Computed values

Calculations on Mg2NbO3 (C2/m) with LAK (remark: doubtful: a missing or small moment may come from starting with too little spin, or none) yield a near-Fermi-level density of states (DOS, window half-width ≈ 0.4 eV) of 0.328 states/eV per atom.
Calculations on Sc8ZrC6 (R-3) (at p = 1.5 GPa) with TASK yield a near-Fermi-level density of states (DOS, window half-width ≈ 0.4 eV) of 0.340 states/eV per atom.
With r²SCAN, we obtain for CoCu6Al7 (P2/m) ((001) plane strained biaxially by -1.5%) (remark: doubtful: the k-mesh, or the interpolation on it, may be too coarse) a near-Fermi-level density of states (DOS, window half-width ≈ 0.4 eV) of 0.230 states/eV per atom.
With HSE, we obtain for Ti2NbCo6Ni3 (R3m) (+1% biaxial (11-20) strain at constant perpendicular cell length) (remark: doubtful: the average over energy may be far from the value at the Fermi level itself, and can even change the other way) a near-Fermi-level density of states (DOS, window half-width ≈ 0.4 eV) of 0.486 states/eV per atom.
With HSE06+D3(BJ), we obtain for WTa3Se8 (P-6m2) a near-Fermi-level density of states (DOS, window half-width ≈ 0.4 eV) of 0.389 states/eV per atom.
With r²SCAN, we obtain for Ti3Au3Zn3Al2Ga (P-1) a near-Fermi-level density of states (DOS, window half-width ≈ 0.4 eV) of 0.550 states/eV per atom.
Calculations on Ti2MoSn (P42/mmc) with r²SCAN yield a near-Fermi-level density of states (DOS, window half-width ≈ 0.4 eV) of 1.218 states/eV per atom.
Calculations on Mg5Ni6Al (Immm) (cell parameters taken from Mg5Pt6Al) with mBEEF yield a near-Fermi-level density of states (DOS, window half-width ≈ 0.4 eV) of 0.460 states/eV per atom.
Calculations on Sn4Si7C (Pm) with GGA-PBEsol yield a near-Fermi-level density of states (DOS, window half-width ≈ 0.4 eV) of 0.162 states/eV per atom.
With HSEsol, we obtain for BaSrCdLaTe4 (Imma) (Imma order with 100% unlike pairs) a near-Fermi-level density of states (DOS, window half-width ≈ 0.4 eV) of 0.477 states/eV per atom.
Calculations on Ta2Sn2S7Se (P3m1) (+4.5% shear strain between [11-20] and [1-100]) with rVV10 yield a near-Fermi-level density of states (DOS, window half-width ≈ 0.4 eV) of 0.342 states/eV per atom, a strain energy of 6.559 meV/atom and a shear stress component of 2.160 GPa.
With GGA-PBEsol, we obtain for L10 MnGa (P4/mmm) (+1% uniaxial strain along [110]) (remark: not the ground state) a near-Fermi-level density of states (DOS, window half-width ≈ 0.4 eV) of 1.295 states/eV per atom, a max. atomic spin moment m_s of 2.172 μ_B, a strain energy of -4.975 meV/atom and a uniaxial stress (+ tensile, − compressive) of -1.527 GPa.
With AM05, we obtain for Hf3TiC2S2 (P-3m1) (P-3m1 ordered phase, 5% dissimilar pairs) a near-Fermi-level density of states (DOS, window half-width ≈ 0.4 eV) of 0.229 states/eV per atom.
Calculations on AgIrRh4Ni2Al8 (Imm2) with SOGGA yield a near-Fermi-level density of states (DOS, window half-width ≈ 0.4 eV) of 0.427 states/eV per atom.
With r²SCAN, we obtain for Cr3WTi2C6 (C2/m) (under uniaxial strain of -4.5% in the [010] direction, other dimensions fixed) a near-Fermi-level density of states (DOS, window half-width ≈ 0.4 eV) of 0.410 states/eV per atom, a spin polarization near the Fermi level of 37.92 %, a max. atomic spin moment m_s of 2.142 μ_B, a strain energy of 33.89 meV/atom and a uniaxial stress (+ tensile, − compressive) of -25.52 GPa.
Calculations on MoMnAs (P4/nmm) (uniaxially strained by -1.5% along [100]) with r²SCAN yield a near-Fermi-level density of states (DOS, window half-width ≈ 0.4 eV) of 0.563 states/eV per atom and a max. atomic spin moment m_s of 3.559 μ_B.
With r²SCAN+rVV10, we obtain for Zr8Fe2InGa5 (I4/mmm) a near-Fermi-level density of states (DOS, window half-width ≈ 0.4 eV) of 0.624 states/eV per atom.
Calculations on Au4In3Sn3 (P2/c) with HISS yield a near-Fermi-level density of states (DOS, window half-width ≈ 0.4 eV) of 0.334 states/eV per atom.
Calculations on VPt4SSe9 (P3m1) with MS1 yield a near-Fermi-level density of states (DOS, window half-width ≈ 0.4 eV) of 0.224 states/eV per atom, a spin polarization near the Fermi level of 43.92 % and a max. atomic spin moment m_s of 1.672 μ_B.
Calculations on SiSeS (P4/mbm) with GGA-PBEsol yield a near-Fermi-level density of states (DOS, window half-width ≈ 0.4 eV) of 0.248 states/eV per atom.
Calculations on CaY3Al8 (R3m) with TASK yield a near-Fermi-level density of states (DOS, window half-width ≈ 0.4 eV) of 0.447 states/eV per atom.
With GGA-PBEsol, we obtain for Pt5Ni2Si2Ge2 (P3m1) a near-Fermi-level density of states (DOS, window half-width ≈ 0.4 eV) of 0.399 states/eV per atom.
Calculations on Mg2Pd5Ag3Au2 (Cm) (at 5 GPa) with TM yield a near-Fermi-level density of states (DOS, window half-width ≈ 0.4 eV) of 0.358 states/eV per atom.
With MS-B86bl, we obtain for La3Ni2N6 (I4/mmm) (at 3 GPa) (remark: doubtful: the average over energy may be far from the value at the Fermi level itself, and can even change the other way) a near-Fermi-level density of states (DOS, window half-width ≈ 0.4 eV) of 0.505 states/eV per atom.